Calculated properties

DD-PBE0 on HSE06 geometries predicts that the silicon–vacancy complex (SiAl–VO) in α-alumina (charge -2, spin 1/2, about C1 symmetry, nucleus: Al with 5 O at 1.88 to 2.06 Å, 2.29 Å from the atom with the most spin) has a quadrupole coupling constant CQ(²⁷Al) of -18.8 MHz and a N↑ − N↓ in the atom's Voronoi cell of 0.035 electrons.
PBEsol on HSE06 geometries gives a germanium atom occupying a nitrogen lattice site (GeN) in wurtzite aluminum nitride (charge +2, spin 3/2, about C3v symmetry, nucleus: Al with 4 N at 1.86 to 2.11 Å, 1 Ge at 2.44 Å and 3 Al at 2.61 Å, 2.44 Å from the atom with the most spin) a quadrupole coupling constant CQ(²⁷Al) of 12.1 MHz and a N↑ − N↓ in the atom's Voronoi cell of 0.074 electrons.
r2SCAN on HSE06 geometries gives an aluminum atom occupying a titanium lattice site (AlTi) in rutile titanium dioxide (P4_2/mnm) (charge 0, spin 1/2, about C1 symmetry, nucleus: Al with 6 O at 1.87 to 1.95 Å, part of the defect, 1.95 Å from the atom with the most spin) a quadrupole coupling constant CQ(²⁷Al) of -2.58 MHz and a N↑ − N↓ in the atom's Voronoi cell of -0.007 electrons.
HSE06 predicts that the aluminum–vacancy complex (AlSi–VSi) in diamond cubic silicon (charge -1, spin 1, about D3d symmetry, nucleus: Al with 6 Si at 2.74 to 2.76 Å, part of the defect, 2.74 Å from the atom with the most spin) (remark: the ground state is unsure) has a quadrupole coupling constant CQ(²⁷Al) of 1.90 MHz, an asymmetry parameter of the electric-field-gradient (EFG) tensor of 0.00, a N↑ − N↓ in the atom's Voronoi cell of 0.026 electrons, a PAW-sphere s spin population of the atom of -0.017 electrons, a Np↑ − Np↓ in the atom's PAW sphere of -0.021 electrons and a d contribution to the site's PAW-sphere spin magnetisation of 0.023 electrons.
PBEsol on HSE06 geometries gives the aluminum–hydrogen complex (Al_Si–H_i) in beta-silicon nitride (charge -1, spin 1/2, about Cs symmetry, nucleus: Al with 4 N at 1.83 to 1.84 Å, part of the defect, 2.59 Å from the atom with the most spin) (remark: this charge is never the stable one) a quadrupole coupling constant CQ(²⁷Al) of 2.63 MHz and a N↑ − N↓ in the atom's Voronoi cell of 0.000 electrons.
r2SCAN on HSE06 geometries predicts that the aluminum–hydrogen complex (Al_Si–H_i) in disilicon dinitride oxide (Cmc2_1) (charge +1, spin 1/2, about C1 symmetry, nucleus: Al with 1 O at 1.68 Å and 3 N at 1.78 to 1.93 Å, part of the defect, 1.88 Å from the atom with the most spin) (remark: the sign means little, as η is near 1) has a quadrupole coupling constant CQ(²⁷Al) of -11.6 MHz.